* MoAsP [Pca2₁, orthorhombic], superlattice with 2/2 periodicity: r²SCAN density 7.018 g/cm³, mean distance to the nearest neighbour 2.346 Å, lattice constant a 11.46 Å, lattice constant b 6.480 Å, lattice constant c 5.144 Å, mean distance from As to its 4 nearest neighbours 2.526 Å
* LaBrClI [Pm], 1 + 1 superlattice: SCAN+rVV10 (remark: doubtful: it includes the strain energy of another functional's geometry) formation energy -2.4 eV/atom